First-principles data

Calculations on trigonal K3Sb2Cl9 (P321) (+3% biaxial strain in the (0001) plane, other dimensions held) with r²SCAN yield a direction-averaged hole mass m_h (harmonic mean) of 0.798 m_0, an elastic strain energy of 1.743 meV per atom and an avg. in-plane stress (+ = tension) of 0.448 GPa. With PW91, we obtain for cubic CaZrO3 (Pm-3m) (on the lattice of SrZrO3) (remark: doubtful) a direction-averaged hole mass m_h (harmonic mean) of 1.320 m_0. With GLLB-SC, we obtain for orthorhombic SnGeSeTe (Pmn2_1) (+1.5% uniaxial strain along [100], other dimensions held) a direction-averaged hole mass m_h (harmonic mean) of 0.209 m_0. With GGA-PBE, we obtain for Cu3NbSe3S (R3m) (+2% biaxial strain in the (11-20) plane, other dimensions held) a direction-averaged hole mass m_h (harmonic mean) of 0.684 m_0, an elastic strain energy of 4.246 meV per atom and an avg. in-plane stress (+ = tension) of 1.552 GPa. With GGA-PBE, we obtain for rhombohedral LiAgTaNbO6 (R3) (+2% uniaxial strain along [1-100]) (remark: doubtful) a direction-averaged hole mass m_h (harmonic mean) of 1.812 m_0. With LDA, we obtain for Mo2S3Se (P3m1) (-3% biaxial strain in the (0001) plane) a direction-averaged hole mass m_h (harmonic mean) of 0.998 m_0. Calculations on MgZn2Te3 (P-4m2) with GGA-PBEsol yield a direction-averaged hole mass m_h (harmonic mean) of 0.281 m_0. Calculations on monoclinic Li5HfP3 (C2/c) with GGA-PBEsol (remark: doubtful) yield a direction-averaged hole mass m_h (harmonic mean) of 0.838 m_0. Calculations on orthorhombic MgCd3Se4 (Amm2) with r²SCAN yield a direction-averaged hole mass m_h (harmonic mean) of 0.353 m_0. With GGA-PBE, we obtain for Li2CaTa2O7 (I4/mmm) (on the lattice of Li2SrTa2O7) a direction-averaged hole mass m_h (harmonic mean) of 1.600 m_0. With LDA, we obtain for orthorhombic Si2GeO6 (C222) (-1% biaxial strain in the (010) plane) (remark: doubtful) a direction-averaged hole mass m_h (harmonic mean) of 2.860 m_0. With GGA-PBE, we obtain for tetragonal Li2PtF6 (P4_2/mnm) (+3% biaxial strain in the (001) plane, other dimensions held) (remark: doubtful) a direction-averaged hole mass m_h (harmonic mean) of 7.518 m_0. With GGA-PBEsol, we obtain for rhombohedral Ag2TaNbO6 (R3) (+4.5% biaxial strain in the (0001) plane, other dimensions held) (remark: doubtful) a direction-averaged hole mass m_h (harmonic mean) of 2.926 m_0. With GGA-PBEsol, we obtain for orthorhombic InAl2As2Sb (Imm2) (-2% uniaxial strain along [001]) a direction-averaged hole mass m_h (harmonic mean) of 0.124 m_0. Calculations on monoclinic FePdAs2Se2 (P2_1) (at 7.5 GPa) with GGA-PBEsol (remark: doubtful) yield a direction-averaged hole mass m_h (harmonic mean) of 0.808 m_0. With GGA-PBEsol, we obtain for cubic CsKPtF6 (F-43m) (remark: doubtful) a direction-averaged hole mass m_h (harmonic mean) of 8.130 m_0.